First-principles data

Zn2Pt5Ti (space group I4/mmm, no. 139) / r²SCAN / mean Bader basin volume (Ti) 8.9 Å³ / mean Bader basin volume (Pt) 17.6 Å³ / mean Bader basin volume (Zn) 10.2 Å³